Simulation summary

Within r2SCAN molecular dynamics, the recoil ejection of F from the surface of AlN(0001) with θ(F) = 3/4 ML, 1 ML being one per top Al (momentum imparted along the outward normal to the topmost atom, F, held to the surface by 1 F-Al bond, 1.00 nm² surface cell at 0 K) (remark: not checked against measurements) is found to have an outward kinetic energy left to the F once it has escaped (estimated after a recoil of 10.13 eV) of 2.60 eV.
Within r2SCAN molecular dynamics, the recoil ejection of F from the surface of (-111) surface of monoclinic HfO2, originally clean, then dosed with 1.5 HF per nm² (F atom 0.07 Å below the topmost atom, with 1 F-Hf bond to the surface, recoil along the outward surface normal, 1.31 nm² cell, 0 K) (remark: not checked against measurements; it probably comes clear as an ion, and the cost of making it neutral is counted) is found to have an outward kinetic energy left to the F once it has escaped (estimated after a recoil of 8.014 eV) of 0.18 eV.